DFT results

Crystal & Symmetry & Functional & Result \\
\hline
Y5O4(SeO3)2Cl3 & C2/m & r2SCAN & O 2p orbital occupancy per atom 4.9; mean energy of the filled oxygen 2p states measured from the valence band edge -2.34 eV \\
Cu2Pd6Mn & C2/m & r2SCAN & maximum ρλ over the transport axes 17.7 ×10⁻¹⁶ Ω m²; current spin polarisation P 33 % \\
TlNiB2O6 & R-3 & r²SCAN+U & saturation magnetization 0.12 T \\
Y4SrBaO8 & Pmc2_1 & r2SCAN & electron DOS mass mde 0.86 m_e; effective density of states in the conduction band at 300 K 2e+19 per cm³; energy distance from the lowest conduction band to the next 0.31 eV; effective mass of holes 3.2 m_e; mdh* 3.3 m_e; 300 K effective density of valence-band states NV 1.5e+20 per cm³ \\